{"compound": "Ga3Al2N2Sb3", "space_group": "Cm", "system": "(010) surface, 3.8 Å film", "method": "r²SCAN", "ionization potential [eV]": 5.38}
{"compound": "AgCuS", "space_group": "Pnma", "system": "(100) surface, 4.0 Å film", "method": "HSE06", "ionization potential [eV]": 3.76}
{"compound": "RbTlI2(10-10) slab", "space_group": "R-3m", "system": "5.8 Å thick layer", "method": "N12-SX", "remark": "doubtful: a label or description may not fit the structure that was computed", "ionization potential [eV]": 5.72}
{"compound": "ScBiS3(100) slab", "space_group": "P2_1/m", "system": "18.3 Å thick layer", "method": "optB86b-vdW", "ionization potential [eV]": 6.63}
{"compound": "FrTlCl3(110) slab", "space_group": "Fm-3m", "system": "7.8 Å thick layer", "method": "HISS", "ionization potential [eV]": 7.39}
{"compound": "GaBr2", "system": "film, in (001) orientation,, ~10 Å thick, outermost Br replaced by I", "method": "TASK", "ionization potential [eV]": 6.67}
{"compound": "Bi2Te3", "system": "neutral bismuth vacancy (5-fold site) in a sheet, 30 atoms per supercell", "method": "HSE06", "ionization potential [eV]": 5.00}
{"compound": "Na4SnSe4(001) slab", "space_group": "P-42_1c", "system": "14.5 Å thick layer", "method": "SCAN", "ionization potential [eV]": 5.90}
{"compound": "SrCuO6I(11-20) slab", "space_group": "P312", "system": "5.1 Å thick layer", "method": "HSE06", "ionization potential [eV]": 7.34}
{"compound": "Mo2SSe2Te", "space_group": "Cm", "system": "sheet, 1 layer", "method": "mTASK", "remark": "doubtful", "ionization potential [eV]": 4.77}
{"compound": "HMnCl3", "space_group": "P-1", "system": "two-dimensional (2D) nanosheet, 1-layer", "method": "LDA", "remark": "not the ground state", "ionization potential [eV]": 6.07}
{"compound": "InGaPAs", "space_group": "Pmm2", "system": "(010) surface, 10.2 Å film", "method": "HSE06", "ionization potential [eV]": 5.27}